Computed values

When BaY2Ag3 in P4/mmm is calculated with PET-OMat-S (machine-learned potential) (remark: without LO-TO splitting), the highest optical phonon frequency at Γ is 133 1/cm.